{"compound": "MoSTe", "space_group": "Cm, #8", "system": "2D slab, 1 layer", "method": "HSE06@PBE", "remark": "doubtful", "electron affinity [eV]": 3.78}
{"compound": "wolframite-type magnesium wolframate(001) surface", "system": "4.9 Å film", "method": "GGA-PBEsol", "electron affinity [eV]": 3.36}
{"compound": "Mo3SSe4Te", "space_group": "Cm, #8", "system": "2D slab, 2 layers", "method": "PBE+D3(BJ)", "remark": "doubtful", "electron affinity [eV]": 4.42}
{"compound": "ordered InP0.5As0.5(11-20) surface", "space_group": "R3m, #160", "system": "4.3 Å film", "method": "r²SCAN", "electron affinity [eV]": 3.49}
{"compound": "BiSb3S2Te4(010) surface", "space_group": "Cm, #8", "system": "8.3 Å film", "method": "r2SCAN+D3(BJ)", "electron affinity [eV]": 4.00}
{"compound": "Sb2STe2", "space_group": "C2/m, #12", "system": "2D slab, 2 layers", "method": "r2SCAN+D3(BJ)", "electron affinity [eV]": 4.45}
{"compound": "Si2GeSn", "space_group": "P3m1", "system": "(11-20) surface, 4.1 Å film, hydrogen-capped", "method": "HSE", "electron affinity [eV]": 2.44}
{"compound": "sodium sulfhydrate(100) surface", "space_group": "P21/m, #11", "system": "11.3 Å film", "method": "DFT-LDA", "electron affinity [eV]": 2.18}
{"compound": "yttrium sesquioxide", "system": "(0001)-oriented film, about 10 Å thick", "method": "RPBE", "electron affinity [eV]": 1.25}
{"compound": "AlBAs2(11-20) surface", "space_group": "R3m, #160", "system": "7.4 Å film", "method": "PBE0@PBE", "electron affinity [eV]": 3.81}
{"compound": "GeSi2", "space_group": "P3m1", "system": "(11-20) surface, 5.9 Å film, hydrogen-capped", "method": "DFT-LDA", "electron affinity [eV]": 3.13}
{"compound": "indium monoantimonide(110) surface", "system": "14.1 Å film", "method": "HSE03", "electron affinity [eV]": 3.98, "experiment": "electron affinity 4.59 eV (single crystal, (110) face, photoelectric threshold minus gap)"}